DFT results

According to r²SCAN+U, HoCuO₃ [Pnma] (plane: (0 1 0)) (remark: 4f levels left out) has a change in the energy gap on 1% in-plane stretching of -98 meV.